zinc blende GaP, nitrogen-on-phosphorus substitution paired with an oxygen-on-phosphorus substitution (NP–OP), Cs-symmetric defect, net charge 0
functional: HSE06 at r²SCAN's lattice
average O–Ga bond length (3 bonds of the defect O, 64-site supercell, single k-point): 1.997 Å
average N–Ga bond length (4 bonds of the defect N, 64-site supercell, single k-point): 2.041 Å